First-principles data

oxygen on Y(0001) by HSE06 (VASP) → adsorption energy of oxygen at a coverage of 1/4 ML -6.59 eV, differential O adsorption energy from 1/4 to 1/2 ML -6.52 eV, incremental adsorption energy of O from 1/2 to 1 ML coverage -6.42 eV, work function at 1/4 ML relative to the clean surface 0.01 eV
P dopant occupying Si site 1 in layer 2 of an amorphous Ti0.50(Si,Ge)0.50 contact to Si0.5Ge0.5 (2 Ge and 2 Si nearest neighbors, sample 15) by r2SCAN → extra volume due to the impurity atom 0.0874 Å3, energy change remaining after removal of the dopant 0.00077 eV, unsigned residual change in volume following dopant removal 0.10 Å3